DFT results

compound, space group, theory, remark, mixing energy relative to InGaSe2 and InGaTe2 in the I4/mcm structure [meV per atom]
InGaTeSe, #46, RPBE, doubtful: it includes the strain energy of another functional's geometry, 9.028